Computed values

orthorhombic AgLaCaTe3 in Cmcm
functional: MACE-MPA-0 (machine-learned potential)
ΔH_f: -1.24 eV per atom

trigonal CdScCsBr6 in P312
functional: PBEsol
ΔH_f: -1.61 eV per atom

tetragonal Zn4Pt3Rh in P4/mmm
functional: HSE06
ΔH_f: -0.70 eV per atom

orthorhombic Nb3Ta5Si6 in Amm2
functional: r2SCAN
ΔH_f: -0.34 eV per atom

tetragonal RuMo2Ti2 in I4/mmm
functional: rev-vdW-DF2
remark: doubtful: it includes the strain energy of another functional's geometry
ΔH_f: -0.42 eV per atom

Li4Sr4BiSb3 in I4mm
functional: r2SCAN+rVV10
remark: doubtful: it includes the strain energy of another functional's geometry
ΔH_f: -1.09 eV per atom

Zn2SnS4 in P-42m
functional: PBEsol
ΔH_f: -0.60 eV per atom

Hf3Ta2Se10 in C2/m
functional: r2SCAN+D3(BJ)
ΔH_f: -1.28 eV per atom

tetragonal NbScGe in P4/nmm
functional: PET-OMAD-S (machine-learned potential)
ΔH_f: -0.69 eV per atom

triclinic NbS2F2 in P-1
functional: SG4
remark: doubtful: it includes the strain energy of another functional's geometry
ΔH_f: -1.82 eV per atom

heazlewoodite (nickel subsulphide)
functional: r2SCAN
ΔH_f: -0.45 eV per atom
measured: formation enthalpy = -51.6 kcal/mol, or -0.448 eV/atom (298 K)

MgHf4In5 in P4/mmm
functional: r2SCAN+D3(BJ)
ΔH_f: -0.24 eV per atom

Sr12Si3GeO4 in Pm
functional: MACE-MPA-0 (machine-learned potential)
ΔH_f: -1.41 eV per atom

cubic SnNiMn in F-43m
functional: SevenNet-0 (machine-learned potential)
ΔH_f: -0.10 eV per atom

Ta4Ru5Zn in P4/mmm
functional: LDA
remark: doubtful: it includes the strain energy of another functional's geometry
ΔH_f: -0.32 eV per atom

orthorhombic Ru4TiSi3 in Pmmm
functional: LAK
ΔH_f: -0.72 eV per atom